Calculated properties

The vacancy-Ba pair (V_O–Ba_Hf) in baddeleyite-type HfO2 (charge -1, spin 1/2, on the O site with 3 Hf at a mean 2.08 Å, about C1 symmetry, nucleus: Hf with 6 O at 1.99 to 2.24 Å, 3.59 Å from the atom with the most spin) was studied in PBEsol on HSE06 geometries, where its Voronoi spin population of the atom equals 0.208 electrons.